{"compound": "low-density a-InGaZnO4 (ρ = 5.53 g/cm³)", "system": "Ga atom (bonded to 5 O; 3.60 Å from the defect) at interstitial H (charge -1; as H on metal; nearest metals Zn at 1.7 Å, In at 1.9 Å, Ga at 3.1 Å, Ga at 3.4 Å and Zn at 3.4 Å)", "method": "r²SCAN", "remark": "not checked against measurements; a learned potential made the glass; usually not the lowest form at this charge; without the cell's charged background, about 0.2 eV higher per unit of positive charge; with the core hole its sign may differ", "initial-state chemical shift of the Ga 1s binding energy from its mean in the defect-free film [eV]": -0.52, "change in the atom's initial-state Ga 1s binding energy on introducing the defect [eV]": -0.36}